First-principles data

La2ScTiO6 in No. 14
functional: r2SCAN+D3(BJ)-ATM
highest spin magnetic moment among all atomic sites: 0.667 μB

HfNiGe in No. 62, (100) slab, d_slab = 6.4 Å
functional: r2SCAN+rVV10
WF: 4.62 eV

La3TaO7 in No. 2
functional: r2SCAN0
calculated largest gap near E_F: 6.341 eV
calculated energy gap between occupied and unoccupied states: 6.341 eV
measured: La3TaO7 (orthorhombic weberite, Cmcm): band gap = 4.6 eV

IrCo3Ni2 in No. 156, (11-20) slab, d_slab = 3.8 Å
functional: HSE
remark: doubtful: the run may have ended in a false, metastable or unconverged electronic or spin state
magnetization M: 1.52 μB per atom

YRhZn4 in No. 216
functional: SOGGA
longitudinal sound velocity v_l (polycrystalline): 5.154 km/s
transverse sound velocity v_t of the polycrystalline aggregate: 2.910 km/s
Θ_D (elastic): 391.0 K

NpP (neptunium monophosphide) in No. 221
functional: OFR2
magnetization M: 1.90 μB per atom

Zr2TaNbTe8 in No. 164, V_Te⁰ center (site 3 of 4), 36-atom supercell
functional: rVV10
density of states within about 0.4 eV of the Fermi energy: 0.614 states/eV per atom

TaNbFe2B2 in Amm2, Co substituting for Fe (next to 1 B, 4 Fe, 1 Nb and 4 Ta), 1 in 10
functional: HSE
density of states within about 0.4 eV of the Fermi energy: 0.244 states/eV per atom
spin polarisation in the vicinity of the Fermi level: -15.14 %
net magnetic moment of the simulation cell (spin only): 22.52 μB
highest spin magnetic moment among all atomic sites: 3.042 μB

TaNbMoCr in No. 216, (110) slab, d_slab = 8.9 Å
functional: GGA-PBEsol
density of states within about 0.2 eV of the Fermi energy: 1.049 states/eV per atom

ZrPd2Cu in No. 139, (100) slab, d_slab = 7.9 Å
functional: WC
remark: doubtful: it includes the strain energy of another functional's geometry
surface energy per unit area: 2.15 J/m²

Ag2CdSnS3Se in No. 8
functional: GGA-PBEsol
E_form: -0.34 eV/atom

L12 FePd3 in No. 221, (311) slab, d_slab = 6.9 Å
functional: HSE03
remark: doubtful: the cells may be in different spin or electronic states, so their differences needn't come from the stated change
WF: 4.59 eV